Simulation summary

[LDA] IrBa₂O₄ in I4/mmm, uniaxial strain ∥ [110]: -1.5%: density of states within about 0.2 eV of the Fermi level = 0.489 states/eV per atom, energy relative to the unstrained cell = 2.065 meV/atom, uniaxial stress, positive in tension = -2.929 GPa
[PBEsol+DMFT] IrMn₇ in I4/mmm: largest lasting moment of a d shell in the paramagnet = 3.511 μB, largest instantaneous moment of a d shell = 3.685 μB
[r2SCAN] BaPdCuGa in R3m: lattice constant a = 4.389 Å, lattice constant c = 16.79 Å, density = 6.704 g/cm³, mean distance to the nearest neighbour = 2.703 Å
[r2SCAN+D3(BJ)+SOC] SnSTe in I2₁2₁2₁, uniaxial strain ∥ [100]: -2%: energy relative to the unstrained cell = 0.884 meV/atom, uniaxial stress, positive in tension = -0.421 GPa
[HSE06+D3(BJ)] LaCa₂P₂ in R3̄m: volume = 30.6 Å³/atom
[r2SCAN] CdK₃H₅ in I4/mcm: formation energy = -0.25 eV/atom
[OFR2] Cs₂TeSOF₄ in Cm: mean electron effective mass = 1.02 m_e
[PBEsol] Ir₃Rh in Cmmm: density of states within about 0.2 eV of the Fermi level = 1.030 states/eV per atom, mean Fermi velocity = 6.059 10⁵ m/s, Drude plasma energy (mean over directions) = 9.935 eV, resistivity times mean free path, ρλ (mean over directions) = 3.777 10⁻¹⁶ Ω m²
[r2SCAN] AuLaSrS₃ in Cmcm: hole mass (harmonic mean over directions) = 0.638 m_e
[HSE06] MgCd3S4 in R3m, -4.5% biaxial strain in the (10-10) plane, other dimensions held: calculated band gap = 2.58 eV
[EAM (force field)] Pt₈W in I4/mmm: elastic constant C44 = 64.70 GPa, Poisson's ratio (Hill average) = 0.405, longitudinal speed of sound in a polycrystal = 3.863 km/s, transverse speed of sound in a polycrystal = 1.541 km/s, elastic Debye temperature = 209.2 K
[PBEsol] SnSi₆C in Cm: volume = 18.3 Å³/atom